Compound & System & Theory & Remark & Result \\
\hline
low-density a-InGaZnO₄ model with ρ = 5.24 g·cm⁻³ & In atom (bonded to 6 O; 3.83 Å from the defect) at an O vacancy (charge +2; the missing O was bonded to 1 In, 1 Ga and 2 Zn; nearest metals In at 2.3 Å, Zn at 2.4 Å, Zn at 2.5 Å, Ga at 2.8 Å and Zn at 3.4 Å) & HSE06 on r2SCAN geometries & such values missed their lab check, which had only other elements; a learned potential made the glass & nuclear quadrupole interaction constant C_Q(¹¹⁵In) -302 MHz \\
a-InGaO (In:Ga = 3:1) & In atom (with a share of the trapped electrons; neighbours O at 2.11, 2.17, 2.28 and 2.58 Å; nearest metal In at 2.79 Å; 2.97 Å from the defect) at an O vacancy holding one H (charge -1; as H on metal; the missing O was bonded to 3 In and 1 Ga; nearest metals Ga at 1.6 Å, In at 2.3 Å, In at 2.6 Å, In at 3.0 Å and In at 3.6 Å) & LAK on r2SCAN geometries & such values missed their lab check, which had only other elements; a learned potential made the glass; it may ionize in a larger cell; metals trap two of the electrons, and in HSE06 such forms are almost never as stable as charge +1 & nuclear quadrupole interaction constant C_Q(¹¹⁵In) 253 MHz; asymmetry parameter of the nuclear quadrupole interaction 0.82 \\
a-InGaO (In:Ga = 2:1) & In atom (bonded to 4 O and 1 H; to 5 O without the defect; 1.92 Å from the defect) at interstitial H (charge -1; as H on metal; nearest metals In at 1.9 Å, In at 1.9 Å, In at 2.8 Å, In at 3.0 Å and In at 3.3 Å) & r2SCAN meta-GGA & such values missed their lab check, which had only other elements; a learned potential made the glass; usually not the lowest form at this charge; includes a lasting rearrangement of the glass & nuclear quadrupole interaction constant C_Q(¹¹⁵In) -143 MHz; asymmetry parameter of the nuclear quadrupole interaction 0.61 \\
glassy In₂O₃ & In atom (bonded to 6 O at 2.06 to 2.40 Å), melt-quench model no. 4, without defects & r2SCAN meta-GGA & such values missed their lab check, which had only other elements; a learned potential made the glass; the sign means little, as η is near 1 & nuclear quadrupole interaction constant C_Q(¹¹⁵In) 243 MHz; asymmetry parameter of the nuclear quadrupole interaction 0.94 \\
a-InZnO (In:Zn = 1:3) & In atom (bonded to 5 O at 2.07 to 2.39 Å), melt-quench model no. 2, without defects & LAK on r2SCAN geometries & such values missed their lab check, which had only other elements; a learned potential made the glass & nuclear quadrupole interaction constant C_Q(¹¹⁵In) 298 MHz \\
amorphous In-Ga-Zn oxide (In:Ga:Zn = 5:1:3) & In atom (bonded to 5 O and 1 H; to 5 O without the defect; 2.29 Å from the defect) at interstitial H (charge -1; as H on metal; nearest metals In at 1.8 Å, In at 2.3 Å, In at 2.4 Å, Zn at 2.7 Å and In at 3.4 Å) & r2SCAN meta-GGA & such values missed their lab check, which had only other elements; a learned potential made the glass; usually not the lowest form at this charge; includes a lasting rearrangement of the glass & nuclear quadrupole interaction constant C_Q(¹¹⁵In) 221 MHz; asymmetry parameter of the nuclear quadrupole interaction 0.32 \\
amorphous multicomponent oxide with In, Ga and Zn cations in a mole ratio of 3:1:2 & In atom (bonded to 6 O; to 5 O without the defect; 3.78 Å from the defect) at an O vacancy (charge 0; the missing O was bonded to 1 In, 1 Ga and 2 Zn; nearest metals Ga at 1.7 Å, Zn at 1.8 Å, Zn at 1.9 Å, In at 2.6 Å and Ga at 3.3 Å) & r2SCAN meta-GGA & such values missed their lab check, which had only other elements; a learned potential made the glass & nuclear quadrupole interaction constant C_Q(¹¹⁵In) 264 MHz; asymmetry parameter of the nuclear quadrupole interaction 0.68 \\
a-InZnO (In:Zn = 1:1) & In atom (bonded to 5 O; 2.72 Å from the defect) at interstitial H (charge -1; as a hydroxyl; nearest metals Zn at 2.4 Å, Zn at 2.5 Å, In at 2.5 Å, In at 2.6 Å and In at 2.7 Å) & HSE06 on r2SCAN geometries & such values missed their lab check, which had only other elements; a learned potential made the glass; it may ionize in a larger cell; metals trap two of the electrons, and in HSE06 such forms are almost never as stable as charge +1; includes a lasting rearrangement of the glass & nuclear quadrupole interaction constant C_Q(¹¹⁵In) 254 MHz \\
a-InZnO (In:Zn = 2:1) & In atom (bonded to 6 O at 2.15 to 2.28 Å), melt-quench model no. 2, without defects & HSE06 on r2SCAN geometries & such values missed their lab check, which had only other elements; a learned potential made the glass & nuclear quadrupole interaction constant C_Q(¹¹⁵In) 99 MHz \\
amorphous multicomponent oxide with In, Ga and Zn cations in a mole ratio of 2:1:2 & In atom (bonded to 6 O at 2.10 to 2.29 Å), melt-quench model no. 4, without defects & LAK on r2SCAN geometries & such values missed their lab check, which had only other elements; a learned potential made the glass & nuclear quadrupole interaction constant C_Q(¹¹⁵In) -112 MHz \\
amorphous multicomponent oxide with In, Ga and Zn cations in a mole ratio of 2:2:1 & In atom (bonded to 6 O at 2.16 to 2.30 Å), melt-quench model no. 5, without defects & HSE06 on r2SCAN geometries & such values missed their lab check, which had only other elements; a learned potential made the glass & nuclear quadrupole interaction constant C_Q(¹¹⁵In) -140 MHz \\
a-InGaO (In:Ga = 1:1) & In atom (bonded to 5 O at 2.04 to 2.25 Å), melt-quench model no. 4, without defects & HSE06 on r2SCAN geometries & such values missed their lab check, which had only other elements; a learned potential made the glass & nuclear quadrupole interaction constant C_Q(¹¹⁵In) -359 MHz \\
amorphous multicomponent oxide with In, Ga and Zn cations in a mole ratio of 3:1:1 & In atom (neighbours O at 2.07, 2.07, 2.12, 2.16 and 2.23 Å; nearest metal In at 3.07 Å; 2.5 Å from the defect) at an O vacancy (charge +2; the missing O was bonded to 2 In, 1 Ga and 1 Zn; nearest metals Zn at 2.1 Å, In at 2.5 Å, In at 2.5 Å, Ga at 2.7 Å and In at 3.5 Å) & HSE06 on r2SCAN geometries & such values missed their lab check, which had only other elements; a learned potential made the glass; includes a lasting rearrangement of the glass & nuclear quadrupole interaction constant C_Q(¹¹⁵In) 259 MHz; asymmetry parameter of the nuclear quadrupole interaction 0.18 \\
amorphous multicomponent oxide with In, Ga and Zn cations in a mole ratio of 3:2:1 & In atom (bonded to 5 O; 3.77 Å from the defect) at an O vacancy holding one H (charge +1; as H on metal; the missing O was bonded to 3 In and 1 Ga; nearest metals Ga at 2.1 Å, In at 2.2 Å, In at 2.3 Å, In at 2.6 Å and Zn at 3.6 Å) & r2SCAN meta-GGA & such values missed their lab check, which had only other elements; a learned potential made the glass & nuclear quadrupole interaction constant C_Q(¹¹⁵In) -225 MHz; asymmetry parameter of the nuclear quadrupole interaction 0.46 \\
amorphous In-Ga-Zn oxide (In:Ga:Zn = 4:2:3) & In atom (neighbours O at 2.12, 2.22, 2.23, 2.24 and 2.60 Å; H at 1.87 Å; nearest metal Zn at 3.36 Å; 1.87 Å from the defect) at interstitial H (charge -1; as H on metal; nearest metals In at 1.9 Å, In at 1.9 Å, Zn at 3.5 Å, Zn at 3.5 Å and In at 3.6 Å) & r2SCAN meta-GGA & such values missed their lab check, which had only other elements; a learned potential made the glass; usually not the lowest form at this charge; includes a lasting rearrangement of the glass & nuclear quadrupole interaction constant C_Q(¹¹⁵In) -173 MHz; asymmetry parameter of the nuclear quadrupole interaction 0.58 \\
a-InZnO (In:Zn = 1:5) & In atom (bonded to 4 O and 1 H; to 5 O without the defect; 1.98 Å from the defect) at an O vacancy holding one H (charge +1; as H on metal; the missing O was bonded to 1 In and 4 Zn; nearest metals Zn at 1.8 Å, Zn at 2.2 Å, In at 2.2 Å, Zn at 2.6 Å and Zn at 2.7 Å) & r2SCAN meta-GGA & such values missed their lab check, which had only other elements; a learned potential made the glass & nuclear quadrupole interaction constant C_Q(¹¹⁵In) 209 MHz; asymmetry parameter of the nuclear quadrupole interaction 0.31 \\
amorphous multicomponent oxide with In, Ga and Zn cations in a mole ratio of 10:1:1 & In atom (bonded to 6 O; to 5 O without the defect; 2.97 Å from the defect) at interstitial H (charge -1; as a hydroxyl; nearest metals Ga at 2.4 Å, In at 2.8 Å, In at 3.0 Å, In at 3.1 Å and In at 3.1 Å) & HSE06 on r2SCAN geometries & such values missed their lab check, which had only other elements; a learned potential made the glass; metals trap two of the electrons, and in HSE06 such forms are almost never as stable as charge +1; includes a lasting rearrangement of the glass & nuclear quadrupole interaction constant C_Q(¹¹⁵In) 178 MHz \\
amorphous multicomponent oxide with In, Ga and Zn cations in a mole ratio of 2:1:1 & In atom (bonded to 6 O; 3.88 Å from the defect) at interstitial H (charge -1; as a hydroxyl; nearest metals Zn at 2.5 Å, Zn at 2.6 Å, Ga at 2.7 Å, In at 2.8 Å and Ga at 3.0 Å) & LAK on r2SCAN geometries & such values missed their lab check, which had only other elements; a learned potential made the glass; the structure isn't a minimum in HSE06; metals trap two of the electrons, and in HSE06 such forms are almost never as stable as charge +1; includes a lasting rearrangement of the glass & nuclear quadrupole interaction constant C_Q(¹¹⁵In) -317 MHz \\
amorphous In-Ga-Zn oxide (In:Ga:Zn = 4:1:1) & In atom (bonded to 6 O; 3.42 Å from the defect) at an O vacancy (charge +2; the missing O was bonded to 2 In and 2 Zn; nearest metals In at 2.0 Å, Zn at 2.4 Å, In at 2.7 Å, Zn at 2.8 Å and In at 3.4 Å) & r2SCAN meta-GGA & such values missed their lab check, which had only other elements; a learned potential made the glass; includes a lasting rearrangement of the glass & nuclear quadrupole interaction constant C_Q(¹¹⁵In) 209 MHz; asymmetry parameter of the nuclear quadrupole interaction 0.61 \\